According to HSE06 hybrid DFT, Y on Hf's site in HfO2 in Pca21 (charge +1, spin 1, about C1 symmetry, nucleus: Hf with 7 O at 2.02 to 2.18 Å, 2.18 Å from the atom with the most spin) (remark: a lower, rearranged state exists; the defect's images may have set the spin's place; the electron may be partly the host's own; the isotropic part lacks core polarization) has a ¹⁷⁷Hf Fermi contact hyperfine interaction of -14.7 MHz and a dipolar ¹⁷⁷Hf hyperfine coupling constant T (A∥ = a_iso + 2T) of -0.37 MHz.